Calculated properties

An Y dopant on a Zr site paired with an Y dopant on a Zr site in zircon (ZrSiO₄) (charge -1, spin 1/2, about Cs symmetry, nucleus: Y with 8 O at 2.17 to 2.39 Å, part of the defect, 2.34 Å from the atom with the most spin) was studied in HSE06 (remark: the isotropic part lacks core polarization), where its smallest-magnitude principal value of the ⁸⁹Y hyperfine tensor equals 3.45 MHz, its intermediate-magnitude principal value of the ⁸⁹Y hyperfine tensor equals 3.53 MHz and its ⁸⁹Y hyperfine A-tensor eigenvalue of largest magnitude equals 3.87 MHz.
Within HSE06, a F dopant on an O site paired with a N dopant on an O site in cubic Y₂O₃ (#206) (charge +1, spin 1/2, about C1 symmetry, nucleus: Y with 5 O at 2.21 to 2.32 Å and 1 N at 2.48 Å, 2.48 Å from the atom with the most spin) (remark: the isotropic part lacks core polarization) is found to have a smallest-magnitude principal value of the ⁸⁹Y hyperfine tensor of -13.4 MHz, an intermediate-magnitude principal value of the ⁸⁹Y hyperfine tensor of -13.5 MHz and a ⁸⁹Y hyperfine A-tensor eigenvalue of largest magnitude of -33.6 MHz.